Computed values

Q: What does HSE06 give for the complex formed by boron replacing silicon and fluorine replacing carbon in 4H-SiC (space group No. 186) (4H polytype, charge +1, spin 1/2, on the hexagonal site of Si and the quasi-cubic site of C, about C1 symmetry, nucleus: Si with 4 C at 1.89 to 1.92 Å, 3.11 Å from the atom with the most spin) (remark: this charge is never the stable one; the isotropic part lacks core polarization)?
A: The principal ²⁹Si hyperfine value (smallest in size) is -102 MHz, the principal ²⁹Si hyperfine value (middle in size) is -103 MHz and the principal ²⁹Si hyperfine value (largest in size) is -105 MHz.

Q: What does HSE06 give for the complex formed by aluminum replacing silicon and tin replacing silicon in α-quartz SiO2 (space group No. 154) (charge +1, spin 1, about C1 symmetry, nucleus: Si with 4 O at 1.59 to 1.68 Å, 4.39 Å from the atom with the most spin) (remark: HSE06, which gave the structure, may spread the hole too far; the isotropic part lacks core polarization)?
A: The principal ²⁹Si hyperfine value (smallest in size) is 13.4 MHz, the principal ²⁹Si hyperfine value (middle in size) is 14.1 MHz and the principal ²⁹Si hyperfine value (largest in size) is 14.8 MHz.

Q: What does HSE06 give for Au on Si's site next to Bi on Si's site in diamond cubic Si (space group Fd-3m) (charge +1, spin 3/2, about C3v symmetry, nucleus: Si with 4 Si at 2.35 to 2.36 Å, 5.69 Å from the atom with the most spin, mean of 3 alike) (remark: the ground state is unsure; the isotropic part lacks core polarization)?
A: The principal ²⁹Si hyperfine value (smallest in size) is -5.02 MHz, the principal ²⁹Si hyperfine value (middle in size) is -5.18 MHz and the principal ²⁹Si hyperfine value (largest in size) is -10.7 MHz.

Q: What does HSE06 give for the complex formed by fluorine replacing oxygen and the hydrogen interstitial in zircon-type ZrSiO4 (charge -1, spin 1/2, about C1 symmetry, nucleus: Si with 1 H at 1.46 Å, 3 O at 1.65 to 1.68 Å and 1 F at 1.96 Å, 3.63 Å from the atom with the most spin) (remark: the isotropic part lacks core polarization)?
A: The principal ²⁹Si hyperfine value (smallest in size) is -60.9 MHz, the principal ²⁹Si hyperfine value (middle in size) is -61.1 MHz and the principal ²⁹Si hyperfine value (largest in size) is -66.5 MHz.